Computed values

## α-cristobalite SiO<sub>2</sub>(101) with 4.9 F atoms per nm², ligand transfer F* + CH3OH → OCH3* + HF, which hands OCH3 to a top Si atom (originally bonded to 3 O and 1 F), A = 1.63 nm² per surface cell
ωB97M-V//r2SCAN+rVV10 results
remark: r2SCAN+rVV10 missed its lab check on barriers
activation barrier relative to the adsorbed state: 1.24 eV
energy of the transition state relative to the isolated reactants: 0.81 eV
reverse reaction barrier with the products still adsorbed: 0.87 eV
overall energy barrier, desorption included (largest energy rise from any state to any later state): 1.24 eV